{"compound": "diamond-cubic Ge", "space_group": "Fd-3m, No. 227", "system": "(Vac_{Ge}–F_{i}) defect complex, at the measured lattice, charge -1, spin 1, about Cs symmetry, nucleus: Ge with 4 Ge at 2.45 to 2.47 Å, 4.17 Å from the atom with the most spin, mean of 2 alike", "method": "hybrid DFT (HSE06)", "remark": "the ground state is unsure; probably depends on the cell's size; the isotropic part lacks core polarization", "smallest-magnitude principal value of the ⁷³Ge hyperfine tensor [MHz]": -7.21, "⁷³Ge principal hyperfine coupling constant of intermediate magnitude [MHz]": -7.41, "⁷³Ge A-tensor eigenvalue of largest magnitude [MHz]": -10.1}